Calculated properties

As measured, GaN (P63mc) has a band gap of 3.44 eV (direct). At the GW (G0W0@PBE) level, wurtzite GaN (space group P6$_{3}$mc) shows a calculated electronic band gap of 2.6 eV.